{"compound": "SrGe2", "space_group": "P-3m1", "method": "r2SCAN+rVV10", "heat of formation [eV/atom]": -0.6}
{"compound": "Cd2In2Se5", "space_group": "Pm", "method": "r2SCAN+rVV10", "heat of formation [eV/atom]": -0.7}